Relaxed structures from a DFT study of an O vacancy holding one H in amorphous In-Ga-Mg oxide (In:Ga:Mg = 1:1:1)

They can include metastable forms and reference structures, such as a clean host or a free molecule. Learned potentials proposed many of the starting structures, and made any amorphous part.

A periodic cell (Ga22HIn22Mg22O87, charge +1), relaxed in r2SCAN:
154
Lattice="12.4633 0 0 0 12.4633 0 0 0 12.4633" pbc="T T T"
Ga 2.913 4.245 0.004
O 6.293 11.341 0.005
O 10.801 9.856 0.11
Mg 9.239 3.844 0.213
In 4.209 11.497 0.194
O 8.517 0.779 0.628
Ga 11.763 0.897 0.83
O 0.643 11.734 0.809
O 4.518 9.518 0.884
Mg 6.637 9.501 0.859
O 10.78 2.595 1.117
O 0.258 5.365 1.072
Mg 8.471 7.214 1.055
O 0.476 8.146 1.266
O 0.802 1.829 1.385
O 5.79 1.466 1.681
Mg 2.006 6.25 1.67
O 2.684 4.319 1.813
O 6.04 4.743 1.777
O 3.322 12.103 1.926
O 6.858 7.896 2.042
Mg 9.921 9.845 2
In 7.14 12.26 1.987
Ga 9.407 1.609 2.105
O 3.76 7.283 2.061
In 0.595 10.071 2.052
O 10.668 0.145 2.229
Ga 1.674 0.441 2.19
O 8.627 3.386 2.223
In 0.063 3.622 2.193
O 9.956 7.828 2.169
O 7.961 10.328 2.234
Mg 11.789 6.757 2.261
Ga 3.958 9.085 2.591
In 5.54 6.431 2.755
In 6.648 3.028 2.914
O 11.146 4.971 3.14
O 2.288 9.469 3.252
O 11.365 10.102 3.313
O 8.175 1.048 3.441
In 4.319 0.743 3.459
O 1.127 6.551 3.481
O 2.423 1.612 3.58
Mg 2.897 3.69 3.639
O 0.818 11.885 3.553
In 7.105 9.07 3.829
O 5.922 12.041 3.828
Ga 11.391 12.013 3.843
O 8.483 6.051 3.913
O 4.848 2.726 3.995
In 9.434 4.202 3.997
Ga 9.677 7.378 3.964
O 5.051 9.397 4.011
O 0.872 3.676 4.216
Ga 1.87 7.925 4.384
O 11.334 7.328 4.648
O 11.524 1.293 4.689
O 6.061 7.024 4.663
O 8.952 8.877 4.849
O 7.497 3.67 4.909
Mg 1.851 10.871 4.851
In 12.286 5.411 4.967
Mg 7.289 0.304 5.122
In 1.002 1.779 5.163
Mg 11.505 9.21 5.219
Mg 7.181 5.629 5.281
O 3.485 11.8 5.349
O 3.398 4.555 5.403
Mg 5.181 10.807 5.398
O 10.486 11.377 5.449
O 3.158 7.457 5.53
O 1.009 9.22 5.454
O 7.249 10.788 5.691
O 10.447 4.459 5.858
Ga 9.016 10.412 5.945
Mg 4.955 7.921 5.967
In 4.414 2.896 6.061
Mg 10.382 0.85 6.173
O 5.805 1.215 6.51
O 8.499 0.946 6.601
O 2.588 1.925 6.603
O 0.983 12.167 6.654
In 7.461 2.765 6.83
O 0.725 5.843 6.83
Ga 2.811 0.085 6.892
In 2.938 5.852 6.916
O 7.856 5.738 7.038
O 5.173 9.566 6.997
O 11.525 8.932 7.235
Ga 9.499 4.996 7.34
O 5.68 3.811 7.436
In 1.108 8.774 7.503
O 5.172 6.855 7.808
Mg 6.856 10.14 7.836
O 9.025 10.393 7.803
O 10.912 0.886 8.022
O 2.574 7.508 8.232
Ga 5.683 0.67 8.308
O 8.89 3.462 8.254
Ga 12.414 12.307 8.286
O 3.966 12.364 8.331
Ga 12.273 5.404 8.365
Ga 6.653 5.961 8.425
Mg 8.903 0.036 8.519
O 10.516 5.96 8.493
Mg 4.44 8.627 8.646
Ga 10.591 9.655 8.6
O 2.083 10.243 8.572
O 12.248 3.56 8.668
O 6.915 11.89 8.753
O 2.989 4.709 8.876
Mg 10.547 2.585 9.202
O 11.649 10.992 9.347
O 1.13 0.751 9.404
In 4.747 3.613 9.432
In 1.557 2.96 9.465
O 7.826 6.996 9.528
O 6.09 1.919 9.633
O 6.191 9.4 9.714
Ga 2.875 0.304 9.8
O 6.486 4.733 9.839
O 3.355 2.072 9.902
O 0.483 6.128 9.925
O 9.031 1.468 10.004
Mg 7.782 3.03 9.953
O 10.1 8.611 10.02
In 2.511 6.48 10.077
Ga 2.247 9.763 10.314
In 9.627 6.327 10.443
O 3.474 8.411 10.578
Mg 6.833 11.097 10.56
Ga 6.85 7.994 10.69
O 8.785 11.274 10.762
O 10.348 4.185 10.923
O 2.966 11.375 10.999
O 0.688 9.457 11.202
Ga 9.431 9.665 11.338
O 1.448 3.716 11.43
Mg 12.166 11.191 11.372
Ga 9.347 0.455 11.485
In 12.195 4.988 11.579
O 11.173 0.393 11.651
H 4.483 0.767 11.758
O 4.595 3.796 11.751
O 5.747 7.052 11.803
O 7.435 3.164 11.917
O 11.051 6.854 11.909
In 5.756 1.982 12.097
In 6.426 5.077 12.08
O 2.826 6.136 12.123
Ga 12.013 8.361 12.127
O 7.997 8.723 12.057
O 8.46 5.724 12.302
Mg 4.037 7.728 12.408

A periodic cell (Ga22HIn22Mg22O87, charge +1), relaxed in HSE06:
154
Lattice="12.4633 0 0 0 12.4633 0 0 0 12.4633" pbc="T T T"
Ga 2.925 4.258 0.004
O 6.297 11.326 0.019
O 10.791 9.855 0.113
Mg 9.234 3.85 0.211
In 4.231 11.491 0.195
O 8.522 0.775 0.635
Ga 11.75 0.892 0.849
O 0.634 11.729 0.826
O 4.506 9.509 0.872
Mg 6.639 9.498 0.863
O 10.766 2.597 1.128
O 0.26 5.356 1.078
Mg 8.467 7.219 1.057
O 0.458 8.164 1.266
O 0.776 1.829 1.411
O 5.807 1.476 1.682
Mg 2.011 6.233 1.683
O 2.722 4.337 1.81
O 6.06 4.753 1.776
O 3.333 12.151 1.887
O 6.858 7.894 2.042
Mg 9.92 9.834 2.011
In 7.146 12.259 1.994
Ga 9.394 1.612 2.11
O 3.767 7.271 2.057
In 0.588 10.07 2.063
Ga 1.671 0.441 2.184
O 8.622 3.387 2.237
In 0.017 3.623 2.186
Mg 11.79 6.759 2.241
O 9.956 7.823 2.176
O 7.96 10.328 2.239
O 10.672 0.169 2.262
Ga 3.958 9.069 2.575
In 5.545 6.43 2.749
In 6.643 3.04 2.915
O 11.124 4.991 3.137
O 2.29 9.456 3.241
O 11.369 10.102 3.32
In 4.328 0.756 3.435
O 8.163 1.05 3.44
O 1.107 6.567 3.48
O 0.829 11.873 3.549
O 2.43 1.607 3.569
Mg 2.885 3.688 3.622
In 7.097 9.062 3.816
O 5.914 12.05 3.815
O 8.476 6.08 3.933
Ga 11.403 12.01 3.859
O 4.849 2.727 3.986
In 9.407 4.238 3.991
Ga 9.682 7.394 3.975
O 5.063 9.407 3.974
O 0.846 3.681 4.177
Ga 1.88 7.919 4.386
O 11.563 1.266 4.737
O 6.037 7.013 4.657
O 11.319 7.336 4.694
O 8.921 8.882 4.842
Mg 1.87 10.858 4.829
O 7.487 3.689 4.907
In 12.261 5.412 4.952
Mg 7.275 0.307 5.123
In 1.019 1.81 5.138
Mg 11.532 9.213 5.242
Mg 7.174 5.643 5.293
O 3.486 11.78 5.345
O 3.353 4.519 5.405
Mg 5.179 10.794 5.381
O 10.471 11.372 5.442
O 3.166 7.419 5.518
O 1.036 9.216 5.461
O 7.241 10.802 5.699
O 10.419 4.469 5.842
Ga 9.001 10.413 5.94
In 4.403 2.885 6.042
Mg 4.954 7.884 6.002
Mg 10.377 0.834 6.18
O 5.807 1.217 6.489
O 8.494 0.962 6.596
O 2.583 1.896 6.559
O 0.997 12.107 6.71
In 7.445 2.771 6.818
O 0.697 5.744 6.815
Ga 2.808 0.065 6.881
In 2.872 5.821 6.894
O 7.85 5.752 7.048
O 5.17 9.559 6.982
Ga 9.487 4.997 7.335
O 11.567 8.96 7.256
O 5.659 3.8 7.405
In 1.139 8.838 7.518
O 5.188 6.887 7.841
Mg 6.837 10.145 7.836
O 9.034 10.397 7.796
O 10.902 0.878 8.026
O 8.877 3.458 8.237
O 2.531 7.47 8.204
Ga 5.688 0.673 8.282
Ga 12.417 12.328 8.302
O 3.965 12.396 8.321
Ga 12.265 5.364 8.372
Ga 6.662 5.991 8.443
Mg 8.883 0.051 8.509
O 10.513 5.928 8.504
Mg 4.396 8.654 8.632
Ga 10.599 9.674 8.603
O 2.228 10.184 8.595
O 12.25 3.528 8.702
O 6.909 11.891 8.753
O 2.989 4.701 8.875
Mg 10.534 2.576 9.184
O 1.142 0.752 9.424
In 4.752 3.613 9.405
O 11.682 10.993 9.351
In 1.555 2.957 9.514
O 6.098 1.94 9.571
O 7.839 6.992 9.562
O 6.189 9.409 9.72
Ga 2.891 0.313 9.8
O 6.473 4.738 9.826
O 3.359 2.083 9.912
Mg 7.768 3.026 9.937
O 0.498 6.085 9.918
O 9.033 1.472 10.008
O 10.103 8.633 10.019
In 2.514 6.47 10.058
Ga 2.272 9.765 10.356
In 9.638 6.322 10.455
O 3.467 8.384 10.576
Mg 6.834 11.102 10.563
Ga 6.847 8.006 10.692
O 8.78 11.28 10.774
O 10.358 4.211 10.95
O 2.99 11.39 11.01
O 0.697 9.475 11.21
Ga 9.424 9.67 11.339
Mg 12.166 11.198 11.379
Ga 9.344 0.458 11.487
O 1.448 3.712 11.459
In 12.206 4.996 11.584
O 11.165 0.387 11.673
H 4.583 0.743 11.69
O 4.605 3.804 11.753
O 5.758 7.049 11.804
O 7.431 3.17 11.901
O 11.075 6.865 11.888
In 5.747 2.014 12.118
In 6.437 5.084 12.067
O 2.819 6.134 12.106
Ga 12.01 8.382 12.128
O 7.995 8.729 12.058
O 8.462 5.729 12.313
Mg 4.042 7.708 12.399

A periodic cell (Ga22In22Mg22O88), relaxed in r2SCAN:
154
Lattice="12.4633 0 0 0 12.4633 0 0 0 12.4633" pbc="T T T"
Mg 9.201 3.831 0.204
O 10.73 9.852 0.165
O 6.326 11.225 0.236
In 4.219 11.42 0.157
O 8.479 0.791 0.638
Ga 11.71 0.86 0.863
O 4.465 9.452 0.918
O 0.572 11.703 0.856
Mg 6.626 9.432 0.967
O 10.732 2.578 1.105
O 0.227 5.322 1.067
Mg 8.433 7.173 1.095
O 0.401 8.137 1.263
O 0.747 1.803 1.4
O 5.73 1.444 1.64
Mg 1.98 6.199 1.682
O 2.673 4.29 1.782
O 6.033 4.735 1.78
O 3.302 12.147 1.845
In 7.112 12.208 2.001
Ga 9.356 1.614 2.112
O 3.729 7.229 2.111
O 6.844 7.846 2.133
Mg 9.888 9.776 2.058
In 0.552 10.034 2.093
Ga 1.637 0.41 2.183
O 8.597 3.397 2.222
In 12.431 3.591 2.189
Mg 11.731 6.721 2.226
O 9.913 7.763 2.236
O 10.623 0.165 2.286
O 7.975 10.281 2.349
Ga 3.936 9.034 2.633
In 5.514 6.384 2.825
In 6.624 3.001 2.907
O 11.07 4.964 3.139
O 2.261 9.452 3.273
In 4.289 0.73 3.422
O 8.095 1.071 3.424
O 11.329 10.084 3.357
O 1.073 6.547 3.479
O 2.391 1.586 3.573
Mg 2.839 3.654 3.589
O 0.793 11.866 3.576
O 5.883 12.036 3.822
O 4.795 2.739 3.922
In 7.099 9.05 3.916
Ga 11.361 11.996 3.883
In 9.366 4.194 4.042
O 8.403 6.03 4.04
Ga 9.634 7.326 4.045
O 5.034 9.375 4.049
O 0.809 3.649 4.179
Ga 1.825 7.912 4.398
O 11.511 1.269 4.741
O 5.982 6.956 4.744
O 11.29 7.301 4.735
O 7.481 3.602 4.949
O 8.954 8.851 4.938
Mg 1.811 10.876 4.91
In 12.245 5.388 4.959
Mg 7.259 0.335 5.125
In 0.991 1.771 5.163
O 3.275 4.526 5.346
Mg 11.453 9.189 5.275
Mg 7.054 5.528 5.408
Mg 5.161 10.828 5.412
O 3.451 11.799 5.384
O 3.128 7.46 5.539
O 0.967 9.206 5.473
O 10.467 11.37 5.495
O 7.241 10.802 5.666
O 10.438 4.463 5.872
In 4.38 2.903 5.981
Mg 4.924 7.938 6.03
Ga 8.986 10.42 5.999
Mg 10.374 0.841 6.236
O 5.757 1.214 6.378
O 8.48 0.942 6.641
O 2.565 1.925 6.6
O 0.988 12.117 6.705
O 0.677 5.8 6.826
In 2.862 5.822 6.874
Ga 2.795 0.087 6.954
In 7.386 2.75 6.952
O 5.172 9.612 7.02
O 7.889 5.859 7.082
O 5.643 4.049 7.17
Ga 9.498 5.039 7.343
O 11.525 8.953 7.305
In 1.103 8.787 7.53
O 5.183 6.99 7.895
O 9.023 10.416 7.86
Mg 6.819 10.124 7.972
O 10.969 0.928 8.065
Ga 5.689 0.643 8.177
O 8.931 3.502 8.244
O 2.525 7.451 8.213
O 4.002 12.349 8.33
Ga 12.263 5.403 8.392
Ga 0.026 12.383 8.36
O 10.51 5.982 8.533
Ga 6.688 6.135 8.459
Mg 8.836 0.056 8.55
Mg 4.274 8.759 8.649
O 2.315 10.093 8.575
O 12.273 3.567 8.718
Ga 10.61 9.714 8.665
O 2.992 4.74 8.826
O 6.902 11.914 8.752
O 6.324 2.161 9.007
Mg 10.558 2.611 9.211
In 4.826 3.713 9.225
O 1.349 0.751 9.382
In 1.625 2.925 9.416
O 11.735 11.028 9.375
O 7.819 7.146 9.593
O 3.502 2.185 9.766
O 6.503 4.817 9.801
O 6.094 9.522 9.842
Mg 7.837 3.096 9.92
O 0.476 6.134 9.948
Ga 3.197 0.36 9.968
O 9.037 1.489 10.017
In 2.511 6.477 10.073
O 10.121 8.694 10.106
Ga 2.2 9.772 10.368
In 9.594 6.363 10.473
O 3.414 8.398 10.631
Mg 6.598 11.351 10.663
Ga 6.775 8.094 10.757
O 8.651 11.314 10.812
O 10.317 4.176 10.925
O 4.975 0.316 11.064
O 2.748 11.389 11.114
O 0.613 9.42 11.182
O 1.457 3.679 11.394
Ga 9.335 9.725 11.393
Mg 12.197 11.196 11.409
Ga 9.314 0.465 11.498
In 12.189 4.952 11.559
O 11.139 0.361 11.675
O 4.599 3.772 11.744
O 5.722 7.057 11.839
O 7.391 3.152 11.851
O 11.017 6.819 11.941
In 5.706 1.971 12.097
In 6.387 5.074 12.074
O 2.808 6.105 12.125
Ga 11.921 8.368 12.122
O 7.981 8.693 12.137
O 8.425 5.702 12.312
Ga 2.907 4.22 12.44
Mg 3.998 7.698 12.44

A periodic cell (Ga22HIn22Mg22O87, net moment 1 μB), relaxed in r2SCAN:
154
Lattice="12.4633 0 0 0 12.4633 0 0 0 12.4633" pbc="T T T"
Ga 2.949 4.221 0.01
O 6.204 11.36 0.046
O 10.784 9.86 0.104
Mg 9.225 3.866 0.216
In 4.089 11.548 0.262
O 8.538 0.826 0.622
O 0.642 11.732 0.828
Ga 11.767 0.884 0.851
O 4.484 9.546 0.946
Mg 6.578 9.526 0.857
O 10.767 2.603 1.105
O 0.238 5.354 1.11
Mg 8.367 7.24 1.078
O 0.417 8.167 1.317
O 0.782 1.827 1.45
O 5.75 1.501 1.717
Mg 2.001 6.211 1.704
O 2.714 4.309 1.812
O 6.082 4.788 1.751
In 7.113 12.321 1.896
Mg 9.931 9.811 1.975
Ga 9.397 1.633 2.124
O 3.748 7.28 2.083
In 0.604 10.086 2.102
O 8.013 10.418 2.123
O 3.259 12.001 2.097
O 8.618 3.401 2.247
In 12.41 3.615 2.214
O 9.861 7.804 2.194
O 6.834 8.006 2.182
O 10.669 0.189 2.261
Ga 1.663 0.453 2.269
Mg 11.725 6.769 2.305
Ga 3.978 9.06 2.654
In 5.56 6.439 2.804
In 6.618 3.072 2.905
O 11.052 4.991 3.15
O 2.303 9.461 3.296
O 11.326 10.116 3.309
O 8.146 1.024 3.415
In 4.33 0.723 3.499
O 1.102 6.544 3.512
Mg 2.832 3.676 3.625
O 0.779 11.874 3.59
O 2.413 1.61 3.655
O 5.913 11.909 3.744
In 7.143 9.469 3.784
Ga 11.36 12.018 3.872
O 4.806 2.75 3.967
Ga 9.524 7.361 3.991
In 9.351 4.249 4.058
O 8.291 6.061 4.057
O 5.081 9.234 4.14
O 0.78 3.677 4.196
Ga 1.834 7.934 4.394
O 11.227 7.312 4.605
O 11.505 1.295 4.734
O 5.552 6.46 4.801
O 8.931 8.944 4.834
Mg 1.79 10.871 4.909
O 7.516 3.542 4.959
In 12.242 5.432 4.982
Mg 7.259 0.344 5.079
In 0.969 1.827 5.21
Mg 11.415 9.184 5.203
O 3.139 4.465 5.442
Mg 6.961 5.417 5.433
O 0.9 9.216 5.414
O 3.466 11.763 5.355
Mg 5.148 10.775 5.458
O 10.468 11.39 5.481
O 7.253 10.829 5.633
O 3.023 7.591 5.695
O 10.448 4.495 5.879
Mg 4.932 7.9 5.91
In 4.362 2.912 6.015
Ga 9.003 10.438 5.998
Mg 10.34 0.863 6.201
O 5.718 1.146 6.325
O 8.451 0.905 6.641
O 2.561 1.907 6.646
O 0.975 12.127 6.668
O 0.68 5.947 6.847
Ga 2.79 0.071 6.89
In 2.962 5.838 6.921
In 7.387 2.717 6.966
O 5.222 9.532 7.014
O 7.878 5.836 7.053
O 5.656 4.012 7.193
O 11.505 8.901 7.241
Ga 9.49 5.038 7.35
In 1.111 8.609 7.422
O 9.006 10.374 7.843
O 5.159 6.889 7.851
O 10.933 0.899 8.029
Mg 6.857 10.055 7.953
Ga 5.677 0.58 8.117
O 8.932 3.492 8.247
O 2.569 7.413 8.292
O 3.973 12.296 8.293
Ga 12.425 12.311 8.297
Ga 12.278 5.401 8.386
Ga 6.669 6.039 8.433
Mg 8.856 0.038 8.546
O 10.521 5.967 8.532
O 2.129 10.074 8.506
Mg 4.356 8.625 8.629
Ga 10.615 9.644 8.617
O 12.302 3.551 8.661
O 6.879 11.859 8.751
O 3.014 4.657 8.867
O 6.322 2.093 8.954
Mg 10.573 2.606 9.186
In 4.821 3.612 9.318
O 1.197 0.738 9.391
O 11.664 10.996 9.36
In 1.635 2.939 9.452
O 7.817 7.048 9.572
Ga 2.944 0.276 9.808
O 3.485 2.032 9.824
O 6.499 4.753 9.795
O 6.159 9.428 9.785
Mg 7.826 3.048 9.939
O 9.058 1.477 9.994
O 0.506 6.093 9.95
O 10.089 8.634 10.048
In 2.54 6.418 10.116
Ga 2.233 9.704 10.281
In 9.628 6.339 10.476
O 3.467 8.368 10.611
Mg 6.755 11.177 10.607
Ga 6.814 8.014 10.738
O 8.733 11.302 10.787
O 10.364 4.189 10.939
O 3.009 11.296 10.933
O 0.693 9.454 11.224
Ga 9.392 9.691 11.35
O 1.484 3.687 11.423
Mg 12.17 11.18 11.397
Ga 9.35 0.48 11.485
In 12.218 4.969 11.601
O 11.176 0.384 11.669
O 4.607 3.8 11.703
O 7.454 3.198 11.881
O 11.082 6.847 11.912
O 5.76 7.072 11.898
In 5.74 1.907 12.081
In 6.414 5.059 12.067
Ga 12.007 8.368 12.147
O 7.97 8.748 12.096
H 3.994 0.859 12.165
O 2.817 6.118 12.162
O 8.455 5.76 12.308
Mg 4.013 7.729 12.458

A periodic cell (Ga22HIn22Mg22O87, net moment 1 μB), relaxed in HSE06:
154
Lattice="12.4633 0 0 0 12.4633 0 0 0 12.4633" pbc="T T T"
Ga 2.961 4.231 0.008
O 10.778 9.86 0.105
O 6.213 11.36 0.061
Mg 9.22 3.876 0.214
In 4.115 11.557 0.261
O 8.548 0.819 0.629
O 0.628 11.725 0.847
Ga 11.754 0.884 0.866
O 4.479 9.545 0.933
Mg 6.582 9.529 0.862
O 10.758 2.608 1.114
O 0.236 5.354 1.108
Mg 8.367 7.247 1.082
O 0.404 8.184 1.312
O 0.763 1.824 1.463
O 5.768 1.511 1.705
Mg 2.005 6.204 1.708
O 2.732 4.326 1.807
O 6.096 4.804 1.76
In 7.12 12.324 1.901
Mg 9.932 9.803 1.985
Ga 9.388 1.637 2.126
O 3.755 7.278 2.075
In 0.598 10.084 2.112
O 8.014 10.421 2.135
O 3.26 12.017 2.073
In 12.391 3.621 2.197
O 9.869 7.801 2.198
O 6.838 8.008 2.18
O 10.678 0.215 2.295
Ga 1.657 0.447 2.258
O 8.614 3.401 2.258
Mg 11.733 6.771 2.293
Ga 3.976 9.059 2.639
In 5.562 6.451 2.8
In 6.613 3.083 2.897
O 11.041 5 3.145
O 2.299 9.448 3.288
O 11.332 10.117 3.317
O 8.14 1.029 3.412
In 4.334 0.736 3.46
O 1.087 6.558 3.506
O 2.421 1.61 3.629
Mg 2.833 3.675 3.604
O 0.789 11.868 3.592
O 5.901 11.932 3.729
In 7.141 9.461 3.778
Ga 11.373 12.017 3.889
O 4.81 2.744 3.954
In 9.333 4.268 4.048
Ga 9.538 7.375 3.997
O 8.308 6.077 4.063
O 5.086 9.245 4.112
O 0.768 3.684 4.158
Ga 1.842 7.926 4.398
O 11.225 7.32 4.638
O 11.546 1.27 4.787
O 5.584 6.484 4.787
O 8.912 8.941 4.833
Mg 1.811 10.861 4.89
O 7.504 3.56 4.954
In 12.213 5.423 4.962
Mg 7.249 0.35 5.07
In 0.99 1.86 5.172
Mg 11.443 9.185 5.223
O 3.136 4.44 5.425
Mg 6.978 5.439 5.425
O 0.932 9.212 5.431
Mg 5.151 10.769 5.439
O 3.468 11.747 5.358
O 10.457 11.384 5.476
O 7.253 10.838 5.593
O 3.04 7.541 5.67
O 10.415 4.497 5.862
Mg 4.934 7.872 5.938
In 4.356 2.897 5.991
Ga 8.988 10.438 5.986
Mg 10.338 0.847 6.211
O 5.721 1.151 6.323
O 8.447 0.919 6.632
O 2.554 1.88 6.592
O 0.998 12.047 6.738
O 0.651 5.804 6.823
Ga 2.79 0.055 6.884
In 2.863 5.803 6.891
In 7.371 2.724 6.954
O 5.227 9.534 6.999
O 7.859 5.825 7.069
O 5.623 3.977 7.193
Ga 9.474 5.03 7.347
O 11.543 8.929 7.266
In 1.133 8.713 7.457
O 9.005 10.374 7.828
O 5.166 6.928 7.882
O 10.921 0.885 8.036
Mg 6.836 10.047 7.982
Ga 5.682 0.584 8.109
O 8.918 3.48 8.235
O 2.496 7.374 8.254
O 3.97 12.335 8.295
Ga 12.428 12.331 8.317
Ga 12.262 5.356 8.391
Mg 8.833 0.058 8.533
O 10.513 5.935 8.537
Ga 6.662 6.065 8.451
O 2.312 10.009 8.539
Mg 4.274 8.654 8.587
Ga 10.61 9.666 8.62
O 12.294 3.515 8.702
O 6.876 11.86 8.751
O 6.321 2.093 8.946
O 3.006 4.653 8.867
Mg 10.557 2.592 9.173
In 4.818 3.612 9.294
O 1.203 0.746 9.414
O 11.695 10.991 9.363
In 1.626 2.945 9.503
O 7.822 7.038 9.601
Ga 2.954 0.292 9.818
O 3.479 2.052 9.831
O 6.478 4.755 9.787
O 6.175 9.447 9.812
Mg 7.812 3.045 9.931
O 0.514 6.048 9.939
O 9.056 1.48 9.998
O 10.079 8.655 10.041
In 2.535 6.411 10.095
Ga 2.268 9.707 10.332
In 9.631 6.332 10.485
O 3.461 8.333 10.607
Mg 6.765 11.191 10.617
Ga 6.814 8.022 10.746
O 8.735 11.307 10.799
O 3.02 11.312 10.949
O 10.368 4.216 10.963
O 0.699 9.466 11.218
Ga 9.385 9.693 11.353
Mg 12.166 11.183 11.406
Ga 9.349 0.482 11.486
O 1.481 3.686 11.453
In 12.223 4.979 11.601
O 11.17 0.379 11.687
O 4.619 3.802 11.718
O 7.46 3.212 11.873
O 11.101 6.862 11.88
O 5.77 7.065 11.899
In 5.748 1.918 12.074
In 6.421 5.06 12.067
O 2.812 6.116 12.142
Ga 12.006 8.386 12.145
O 7.971 8.752 12.104
H 3.997 0.862 12.157
O 8.457 5.769 12.319
Mg 4.023 7.709 12.45

A periodic cell (Ga22HIn22Mg22O87, charge -1), relaxed in r2SCAN:
154
Lattice="12.4633 0 0 0 12.4633 0 0 0 12.4633" pbc="T T T"
Ga 2.905 4.292 0.007
Mg 9.155 3.792 0.225
O 10.735 9.791 0.211
O 6.442 11.333 0.164
O 8.611 0.842 0.636
Ga 11.761 0.871 0.849
Mg 6.655 9.52 0.911
O 4.544 9.592 0.899
O 0.629 11.725 0.864
O 10.777 2.6 1.13
O 0.225 5.358 1.11
Mg 8.409 7.198 1.101
O 0.426 8.142 1.284
O 0.793 1.826 1.391
Mg 1.974 6.287 1.682
O 5.849 1.544 1.806
O 2.703 4.376 1.813
O 6.066 4.83 1.776
O 3.376 12.156 1.772
In 7.191 12.311 1.931
Ga 1.715 0.425 2.142
O 3.736 7.348 2.074
Mg 9.946 9.765 2.051
In 0.588 10.058 2.074
Ga 9.435 1.617 2.163
In 12.442 3.606 2.197
O 6.873 7.976 2.201
O 8.069 10.384 2.241
O 10.698 0.159 2.256
O 8.631 3.387 2.282
Mg 11.727 6.746 2.297
O 9.89 7.755 2.256
Ga 3.998 9.15 2.597
In 5.516 6.484 2.806
In 6.626 3.147 2.934
O 11.083 4.971 3.185
In 4.393 0.795 3.318
O 2.314 9.505 3.269
O 11.375 10.097 3.354
O 8.252 0.964 3.475
O 2.465 1.599 3.539
O 1.106 6.575 3.51
Mg 2.856 3.706 3.615
O 0.824 11.931 3.566
In 7.17 9.397 3.84
O 5.904 11.963 3.78
Ga 11.392 12.016 3.867
O 4.798 2.814 3.967
In 9.382 4.214 4.092
O 8.335 6.028 4.092
Ga 9.566 7.325 4.054
O 5.085 9.27 4.105
O 0.824 3.654 4.171
Ga 1.869 7.955 4.385
O 11.499 1.311 4.701
O 11.253 7.282 4.695
O 5.619 6.542 4.802
O 8.974 8.914 4.896
Mg 1.791 10.882 4.875
O 7.511 3.542 4.984
In 12.278 5.399 4.993
Mg 7.25 0.348 5.093
In 1.006 1.745 5.09
Mg 11.446 9.162 5.245
O 3.167 4.506 5.44
Mg 6.977 5.431 5.428
O 0.933 9.228 5.414
Mg 5.154 10.811 5.427
O 3.449 11.725 5.371
O 10.486 11.417 5.479
O 7.279 10.817 5.636
O 3.041 7.598 5.695
O 10.453 4.46 5.915
Mg 4.936 7.925 5.941
In 4.344 2.903 6.008
Ga 9.036 10.455 6.003
Mg 10.296 0.908 6.153
O 5.704 1.15 6.373
O 8.423 0.922 6.647
O 2.55 1.89 6.559
O 0.956 12.122 6.611
Ga 2.777 0.063 6.873
O 0.696 5.892 6.853
In 2.959 5.851 6.943
In 7.337 2.711 7
O 5.238 9.567 7.002
O 7.856 5.818 7.069
O 5.611 3.994 7.231
O 11.561 8.933 7.281
Ga 9.467 5.017 7.369
In 1.168 8.717 7.442
O 9.055 10.405 7.848
O 5.15 6.915 7.866
Mg 6.891 10.063 7.937
O 10.865 0.934 7.991
Ga 5.644 0.563 8.165
Ga 12.383 12.391 8.203
O 8.884 3.486 8.278
O 2.555 7.439 8.298
O 3.911 12.355 8.322
Ga 12.25 5.434 8.388
Ga 6.646 6.033 8.45
Mg 8.845 0.05 8.545
O 10.489 5.976 8.537
O 2.299 10.096 8.516
Mg 4.361 8.709 8.65
O 12.241 3.594 8.699
Ga 10.666 9.694 8.657
O 6.882 11.857 8.753
O 2.989 4.699 8.892
O 6.266 2.072 9.023
O 1.144 0.877 9.228
Mg 10.535 2.617 9.202
O 11.775 11.047 9.308
In 4.778 3.612 9.361
In 1.593 3.013 9.454
O 7.834 7 9.591
O 6.242 9.364 9.73
Ga 2.833 0.32 9.797
O 6.476 4.742 9.804
O 3.41 2.067 9.9
O 9.051 1.47 10.025
Mg 7.774 3.012 9.98
O 0.468 6.119 9.962
In 2.495 6.492 10.131
O 10.131 8.674 10.076
Ga 2.212 9.784 10.314
In 9.606 6.306 10.497
O 3.454 8.461 10.634
Mg 6.703 11.142 10.621
H 4.699 11.18 10.661
Ga 6.846 7.992 10.754
O 8.738 11.291 10.775
O 10.319 4.168 10.957
O 0.623 9.407 11.147
O 2.315 11.54 11.056
Mg 0.073 11.359 11.288
O 1.443 3.733 11.437
Ga 9.409 9.707 11.393
Ga 9.389 0.437 11.492
O 11.231 0.362 11.646
In 12.171 4.979 11.606
O 4.548 3.88 11.701
O 7.33 3.128 11.907
O 11.03 6.837 11.942
O 5.742 7.06 11.875
In 5.546 1.872 12.132
In 6.379 5.043 12.078
Ga 11.948 8.386 12.13
O 8.001 8.7 12.115
O 2.782 6.194 12.165
O 8.426 5.703 12.341
Mg 4.03 7.787 12.449
In 4.29 11.605 12.414
